Computed values

trigonal WTi₂O₆ (space group P-31m), (10-10)-oriented surface, film thickness 12.9 Å
functional: HSE06
density of states N(E) averaged over approximately E_F ± 0.2 eV: 0.102 states/eV per atom
spin polarization near the Fermi level: 99.65 %
maximum local spin moment: 0.692 Bohr magnetons

trigonal W₂MoSe₂Te₄ (space group P3m1), neutral missing Mo atom, supercell size: 36 atoms, reference: pure elements
functional: HSE06
remark: doubtful: it includes the strain energy of another functional's geometry
energy of formation: 3.69 eV

ZnCd3Sn4As6Sb2 (space group P1)
functional: r2SCAN
mixing energy relative to Cd₂Sn₂As₃Sb and Zn₂Sn₂As₃Sb in the C2 structure: 6.217 meV atom⁻¹

MgFeIr2 (space group Fm-3m), neutral Ir-on-Mg antisite, 32-atom cell
functional: AM05
density of states N(E) averaged over approximately E_F ± 0.4 eV: 0.649 states/eV per atom
spin polarization near the Fermi level: 19.65 %
net spin magnetisation per cell: 34.28 Bohr magnetons
maximum local spin moment: 3.180 Bohr magnetons